Calculated properties

r²SCAN+rVV10 predicts that the (001) surface of potassium silver tantalum sulfide (K₂AgTaS₄) (space group Fddd, orthorhombic) (K termination above 2 S) has a surface energy per unit area of 0.2 J/m^2.
r²SCAN+rVV10 predicts that Cs2CrCl4 (space group I4/mmm) has a computed band gap in the semiconducting spin channel of 5.35 eV.
r²SCAN+U gives the (11-20) surface of strontium cobalt ruthenium oxide (SrCoRuO₆) (space group P312, trigonal) (2 O termination above O) a mean in-plane tensile surface stress of 0.8 N/m.
r2SCAN meta-GGA gives the (101) surface of Mn-Co-Ga compound Mn₂CoGa (space group Imm2, orthorhombic) (Mn termination above Mn and Ga and, on the other side, Co termination above Ga) a surface energy averaged over both terminations of 1.93 J/m^2 and an average of the principal surface stresses (mean of both faces, tension positive) of 1.5 N/m.
r2SCAN meta-GGA gives the (11-1) surface of barium lanthanum niobium oxide (Ba₂LaNbO₆) (space group C2/m, monoclinic) (O termination above 2 Ba, from the bulk band edges) an E_vac − E_CBM of 0.4 eV.
r2SCAN meta-GGA gives the (01-12) surface of barium hexafluorogermanate (space group R-3m, rhombohedral) (F termination above 2 F) an occupied surface-state energy relative to the VBM of 0.46 eV and a mean in-plane tensile surface stress of 0.9 N/m.
r2SCAN meta-GGA predicts that the (100) surface of Ba₃GeO₅ (space group P4/ncc, tetragonal) (Ba termination above O) has a mean in-plane tensile surface stress of 0.1 N/m.
r²SCAN+rVV10 with HSE06 band edges gives Mo on V's site in ScVTe2O8 (space group P21/c) an unpaired electron number in the q = +1 state of 0.00, an unpaired electron number in the q = 0 state of 1 and an unpaired electron number in the q = -1 state of 0.00.
r²SCAN+rVV10 gives Ac₂GeI₂ (space group R-3m, rhombohedral) an energy above the convex hull of 0.0 meV/atom, a cohesive energy of the solid of 4.39 eV atom⁻¹, a density ρ of 6.29 g cm⁻³ and a formation enthalpy with spin-orbit coupling of -1.452 eV atom⁻¹.
r²SCAN+rVV10 with HSE06 band edges gives a vacant potassium site in KF·2H₂O (space group Pmc2₁, orthorhombic) (remark: further charges may be stable) an acceptor ionization energy (0/-) of 2.88 eV and an Ec − ε(0/-) of 4.39 eV.
r²SCAN with HSE06 band edges predicts that beryllium substituting for boron in Sr₇Hf(BO₃)₆ (space group R-3, rhombohedral) (under the most favorable growth conditions for the defect) has a formation energy in the +1 charge state with the Fermi level at the valence band maximum of 1.79 eV, a formation energy in the 0 charge state with the Fermi level at the valence band maximum of 2.43 eV and a formation energy in the -1 charge state with the Fermi level at the valence band maximum of 3.91 eV.
r2SCAN meta-GGA predicts that the zirconium-vacancy pair (Zr_Si–Va_Si) in alpha-quartz silica (remark: a lower state of Zr_Si–v_Si(+1) may be missing; Zr_Si–v_Si can rearrange into a lower defect) has an ε(+/0) − Ev of 0.30 eV.
r²SCAN with HSE06 band edges gives As vacancy in BaZn2(AsO4)2 (space group P21/c) (site 4e at 0.06 0.09 0.74, in the growth that favours it most) a formation energy in the -3 charge state with the Fermi level at the valence band maximum of 16.51 eV, a formation energy in the -4 charge state with the Fermi level at the valence band maximum of 22.13 eV and a formation energy in the -5 charge state with the Fermi level at the valence band maximum of 27.27 eV.
r2SCAN meta-GGA gives the (101) surface of Er(SeO₃)Cl (space group Pnma, orthorhombic) (O (out of SeO) termination above Se (out of SeO) and Cl) an outward displacement of the outermost O atoms relative to the slab centre of -0.09 Å.
r2SCAN meta-GGA gives a self-localized hole in pyrite-type CdS₂ (remark: no self-trapped carrier was found) a stabilisation energy of the self-trapped state of 0.00 eV.
r²SCAN+rVV10 with HSE06 band edges predicts that interstitial H in Ge2SiS4 (space group P21/c) has an ε(+/-) − Ev of 1.46 eV and an Ec − ε(+/-) of 1.58 eV.
r2SCAN meta-GGA predicts that the (010) surface of copper gold fluoride (CuAuF₅) (space group P-1, triclinic) (half a layer of Au termination above F, from the bulk band edges) has an ionization energy of 7.6 eV.
HSE06 hybrid DFT predicts that the phosphorus-nitrogen pair (P_C–Nᵢ) in 4H-silicon carbide has a metastable ε(2+/+) − Ev of 1.07 eV, a metastable Ec − ε(2+/+) of 2.07 eV, a metastable ε(+/0) − Ev of 0.75 eV and a metastable donor ionization energy (+/0) of 2.39 eV.
r2SCAN meta-GGA gives chromium hopping between interstitial positions in zircon-type ZrSiO₄ (space group I4₁/amd, tetragonal) (+3 charge state, unpaired electrons: 3) an energy barrier for migration along [0 0 1] of 1.35 eV and a migration barrier ΔEm in all three dimensions (upper limit) of 2.74 eV.
HSE06 hybrid DFT predicts that the (0001) surface of ordered W₀.₂₅Mo₀.₇₅SeS (space group P3m1, trigonal) (S termination above Mo, S and Se, from the bulk band edges) has an ionization energy of 5.5 eV.
HSE06 hybrid DFT predicts that silicon substituting for gallium in ordered Ga₀.₂Al₀.₈P (space group Imm2, orthorhombic) has an ε(+/0) − Ev of 2.23 eV and a donor ionization energy (+/0) of 0.05 eV.
r2SCAN meta-GGA gives the (001) surface of MgCdZn2S4 (space group I-42m) (ending in half a plane of Zn over 2 S) an outward displacement of the outermost Zn atoms relative to the slab centre of -1.06 Å.
r2SCAN meta-GGA predicts that a dilute Al solute in chalcopyrite CuInSe2 (space group I-42d) (remark: it replaces In) has a solution energy E_sol at solute saturation of 0.10 eV and a volume change of -12.1 Å³ per solute atom.
HSE06 hybrid DFT predicts that the aluminum-strontium pair (Al_Zr–Sr_Hf) in ordered Hf₀.₅Zr₀.₅O₂ (space group Pc, monoclinic) (alloy in an ordered configuration) (remark: shallow levels aren't counted) has a min. stable charge state of -3 e.